an extra W atom in organosilicate glass (SiCOH) with two methyl groups to three Si, charge 0, mean over cells by r2SCAN+rVV10 on r2SCAN geometries (remark: not checked against measurements; the glass is a bond-switching model; an electronic state is unsure; a saddle is unconfirmed; a lower path may be missing; charge or spin leaves the guest in some cells) → barrier to migrate 10 Å from its lowest site 5.38 eV
vacant O site near the boundary between non-crystalline La2O3 and non-crystalline SiO2, a-La2O3, 2.4 Å from interface 1, 3-La-bonded site, E_F at a-La2O3 VBM, chemical potential from the O2 molecule by HSE06 (remark: one site in one model; a lower electronic state wasn't relaxed; not converged with the cell's size; a broken-symmetry spin state; not checked against measurements) → formation energy (charge -2) 14.61 eV
TaN (space group P-6m2), Ir in solid solution, chemical potentials bounded by the elemental phases or spontaneous vacancy formation, competing compounds not considered by RPBE on r2SCAN geometries (remark: the same calculation in r2SCAN missed its lab check) → equilibrium activation energy of diffusion by N vacancies, from its most stable site (Ta-rich) 7.35 eV, equilibrium activation energy of diffusion by N vacancies, from its most stable site (N-rich) 13.02 eV
one C atom on free-standing pristine monolayer 1H-MoS2, where it lands by RPBE-D3(0) on r2SCAN+rVV10 geometries → net spin moment 2 μB